First-principles data

otherwise hydrogen-covered germanium (110) surface, reaction Br* + H* → HBr(g) (recombinative desorption) at two bonded surface atoms (Ge-Br and Ge-H), 1.36 nm² surface cell | RPBE//r²SCAN+rVV10 (remark: not checked against measurements) | reaction energy (to the separated products) 1.46 eV | reaction energy (to the adsorbed products, before desorption) 1.59 eV | desorption energy of the gaseous product -0.13 eV
*CH₃C(C)CHC(CH₂)CH₂ + *O → *CH₃C(C)CC(CH₂)CH₂ + *OH on Ru(101̄5) | rev-vdW-DF2 (remark: this method missed its lab check) | activation barrier from the separately adsorbed reactants 1.56 eV
bare tungsten(110), reaction [C2H3O2]* + Mo(MeCp)(CO)2(NO) → [C2H3O2]Mo(MeCp)(CO)(NO)* + CO (Mo(MeCp)(CO)2(NO) = dicarbonyl(methylcyclopentadienyl)(nitrosyl)molybdenum) at a full inhibitor layer of acetic acid (bound by AcOH → C2H3O2* + ½ H2; 7.4 per nm²), less one molecule per cell,, 1.48 nm² supercell | optB88-vdW//r²SCAN+rVV10 (remark: not checked against measurements) | reaction energy (from the separated reactants to the adsorbed products) 1.13 eV | reaction energy (from the separated reactants to the separated products) 1.29 eV
gaseous RuCl(CO)3, name: tricarbonylchlororuthenium | ωB97M-V without VV10//ωB97X-D3(BJ) | dipole moment 3.25 D
1L-MoSe₂ on 1L-WSe₂ (R-type, AbA BcB), stacking listed bottom to top, anions in uppercase, layers strained to a common in-plane lattice constant | rev-vdW-DF2 (remark: not checked against measurements) | electrostatic potential step (vacuum above minus below) -94.3 mV | interlayer shear mode of rigid layers 16.5 cm-1 | interlayer breathing mode of rigid layers 27.6 cm-1
a-GaZnO (Ga:Zn = 1:5), Zn atom (bonded to 4 O; 3.91 Å from the defect) at an O vacancy holding two H (charge +2; as one H on metal and a hydroxyl; the missing O was bonded to 4 Zn; nearest metals Zn at 2.1 Å, Zn at 2.2 Å, Zn at 2.3 Å, Zn at 2.8 Å and Zn at 3.7 Å) | r2SCAN (remark: not checked against measurements; a learned potential made the glass; without the cell's charged background, about 0.2 eV higher per unit of positive charge; with the core hole its sign may differ) | initial-state Zn 1s binding-energy shift (relative to its element's mean in the defect-free film) 0.08 eV | initial-state Zn 1s binding-energy shift (relative to the same atom without the defect) -0.09 eV
a-InGaZnO₄ (low density, 4.75 g/cc), Zn atom (bonded to 3 O; 3.03 Å from the defect) at an O vacancy holding one H (charge +1; as H on metal; the missing O was bonded to 3 In; nearest metals In at 2.2 Å, In at 2.2 Å, In at 3.0 Å, Zn at 3.2 Å and In at 3.7 Å) | HSE06 on r²SCAN geometries (remark: such values missed their lab check; a learned potential made the glass) | quadrupole coupling C_Q of ⁶⁷Zn 54.3 MHz
AuMg₃ in P3̄c1, at the r2SCAN equilibrium geometry | PBEsol + Boltzmann transport with a constant mean free path (remark: not checked against measurements) | transverse orbital magnetoresistance Δρ/ρ (averaged over three axes, with field times mean free path at 100 T nm) 9.7 % | transverse orbital magnetoresistance Δρ/ρ (averaged over three axes, with field times mean free path at 1000 T nm) 120 % | longitudinal orbital magnetoresistance Δρ/ρ (averaged over three axes, with field times mean free path at 100 T nm) 5.3 % | longitudinal orbital magnetoresistance Δρ/ρ (averaged over three axes, with field times mean free path at 1000 T nm) 42 %
CCCCC adsorbed on the (100) facet of RuAl with Al as the terminating layer | RPBE//rev-vdW-DF2 (remark: the same calculation in rev-vdW-DF2 missed its lab check) | formation energy (against CH4(g) and H2(g)) 10.39 eV
Rh3Pb2S2 in R-3m, r2SCAN structure | r²SCAN + Boltzmann transport with a constant mean free path (remark: this method missed its lab check) | apparent carrier density from the size of the mean Hall coefficient at 295 K 1.17 ×10²² cm⁻³ | Hall mobility at 295 K per nm of mean free path 2.39 cm²/(V s)
gallium mononitride (GaN), Moᵢ center, lowest formation energy configuration for each q | DD-r²SCAN (remark: not checked against measurements) | transition level above valence band (+2/+1) 2.69 eV | pressure coefficient of the transition level's height above the valence band (+2/+1) -2 meV/GPa | pressure coefficient of the transition level's depth below the conduction band (+2/+1) 39 meV/GPa
Cu(acac)2 adsorbed on α-cristobalite SiO2(101) with 4.9 single silanols per nm², intact molecule, surface coverage 0.61 nm^-2 | RPBE-D3//r²SCAN+rVV10 (remark: the same calculation in r2SCAN+rVV10 missed its lab check) | adsorption energy (negative if bound) -1.46 eV
hydrogen interstitial near the heterointerface of an amorphous Al₂O₃ film on amorphous InGaZnO₄, d = 0.4 Å from interface 2 into a-InGaZnO₄, bonding: 1 O (q = +1), 1 In (q = -1) | HSE06 (remark: one site in one model; its depth differs with its charge) | net spin moment (charge state -1) 0.00 μB | length of the H atom's shortest bond, to In (charge state -1) 1.787 Å | intrinsic atomic orbital (IAO) charge of the H atom (charge state -1) -0.22 e
OH-terminated amorphous HfO₂ (6.7 OH nm⁻²), CF3C2H4SH adsorbed, 1.19 nm² supercell | HSE06-D3(BJ)//r²SCAN+rVV10 (remark: not checked against measurements; one patch of a glass that a learned potential made) | molecular adsorption energy (negative if bound) -1.14 eV
an isolated pair of neutral Te and Lu atoms, lowest electronic state found, spin-unrestricted | scalar-relativistic r²SCAN | expectation value of S² (1.5 Å apart) 0.91 | expectation value of S² (1.6 Å apart) 0.75 | expectation value of S² (1.8 Å apart) 0.76 | expectation value of S² (2 Å apart) 0.75 | expectation value of S² (2.2 Å apart) 0.75 | expectation value of S² (2.4 Å apart) 0.75
single gas-phase pair of neutral Mg and Ta atoms, spin-polarized (unrestricted), lowest state found | scalar-relativistic r²SCAN | net number of unpaired spins (1.2 Å apart) 5 | net number of unpaired spins (1.3 Å apart) 5 | net number of unpaired spins (1.4 Å apart) 1 | net number of unpaired spins (1.5 Å apart) 1 | net number of unpaired spins (1.6 Å apart) 1 | net number of unpaired spins (2 Å apart) 5
polar orthorhombic (Pca21) Hf0.5Zr0.5O2 with V on 12.5% of the cation sites and N on 6.25% of the anion sites, stress-free, one quasi-random Hf14Zr14V4O60N4 cell, uniform polarization reversal with oxygen crossing the cation planes, through Pbcm | r²SCAN+rVV10 (remark: not checked against measurements) | switching barrier 179.9 meV per formula unit | energy of the reversed state relative to the start, with the dopants left in place 86.5 meV per formula unit | spontaneous polarization (half the charge switched along c) 79.8 μC/cm²
F⁻ attack on Si(OH)₃-CH₂SiH₃ (a cluster representing SiC or SiCO) with Si–C cleavage in water, 1 further explicit water, etchant at 1 mol/L, associative path | ωB97M-V/C-PCM//B3LYP-D4 (remark: this method missed its lab check; B3LYP-D4 and ωB97M-V disagree, so the saddle may be misplaced; with so few waters the separated reactants lie too high, so the etchant seems too reactive) | Gibbs energy barrier at 25 °C (largest rise from the reactants or any minimum reached first) 104.2 kJ/mol | log10 of the Eyring rate per bond in s⁻¹ (25 °C, 1 mol/L of etchant) -5.5
a-In–Ga–Zn–O with cation ratio In:Ga:Zn = 2:1:1, O atom (bonded to 3 In and 1 Zn at 1.89 to 2.19 Å), pristine, quenched model 7 | HSE06 on r²SCAN geometries (remark: such values missed their lab check; a learned potential made the glass) | quadrupole coupling C_Q of ¹⁷O 1.59 MHz
bare monoclinic ZrO2(-111), surface Zr atom (bonded to 5 O, and to 2 F of the adsorbate; 0.7 Å below the adsorbate-free surface's top heavy atom; one of 2 alike) beside reacted F2 (split into 2 × F (on Zr)), coverage 0.75 per nm² | r²SCAN ΔSCF on r²SCAN+rVV10 geometries (remark: its lab check passed, but had no case like this; other products may be lower; less sure for a transition metal in a compound) | core-level Zr 3d5/2 binding-energy shift (relative to the substrate's own line) 0.55 eV | initial-state part of the Zr 3d5/2 shift (relative to the substrate's own line) 0.42 eV | final-state (screening) part of the Zr 3d5/2 shift (relative to the substrate's own line) 0.13 eV
bare Cu(111), bis(ethylcyclopentadienyl)ruthenium adsorbed on a full inhibitor layer of ethanethiol (bound by EtSH → C2H5S* + ½ H2; 6.1 per nm²), 1.48 nm² cell | rev-vdW-DF2//r²SCAN+rVV10 (remark: not checked against measurements) | molecular adsorption energy (negative if bound) -0.39 eV
two-step (AB) thermal ALD of Mo on single-crystal Mo(110), A = MoO₂Br₂, B = HCOOH, doses: 10 Pa for 2 s then 100 Pa for 10 s, with 5 s purges | a mean-field microkinetic model on RPBE//rev-vdW-DF2 (worse than guessing on published processes) (remark: this model missed its lab check; saturation is unsure, as dense layers rebuild the surface; no growth of Mo; that may be false, as this functional puts deposition too far uphill) | net Mo growth per cycle (100 °C) 0.00 atoms/nm² | net Mo growth per cycle (200 °C) 0.00 atoms/nm² | net Mo growth per cycle (300 °C) 0.00 atoms/nm² | net Mo growth per cycle (400 °C) 0.00 atoms/nm²
process e⁻ + MoF(OH) → MoF + OH⁻ (dissociative attachment, gas phase) | PBE0-D3(BJ)//ωB97X-D3(BJ) (remark: not checked against measurements) | thermochemical threshold energy at 0 K 2.49 eV
a-In–Ga–Zn–O with cation ratio In:Ga:Zn = 10:1:1, In atom (bonded to 5 O; to 6 O without the defect; 3.63 Å from the defect) at interstitial H (charge -1; as H on metal; nearest metals In at 1.7 Å, In at 2.2 Å, Zn at 2.3 Å, Zn at 3.4 Å and In at 3.5 Å) | r2SCAN (remark: such values missed their lab check, which had only other elements; a learned potential made the glass; usually not the lowest form at this charge; includes a lasting rearrangement of the glass) | quadrupole coupling C_Q of ¹¹⁵In 227 MHz | field-gradient asymmetry η 0.77